GeSi3 (#115), silver interstitial, alloy with an ordered atomic arrangement by hybrid DFT (HSE06) -> d_min(Ag–Si), q = +1 2.50 Å, d_min(Ag–Si), q = 0 2.48 Å
3C-SiC (F-43m), Ag on C's site by DFT (r2SCAN) -> d_min(Ag–Si), q = +2 2.32 Å, Ag dopant offset from the lattice site at q = +2 0.38 Å, d_min(Ag–Si), q = +1 2.33 Å, Ag dopant offset from the lattice site at q = +1 0.44 Å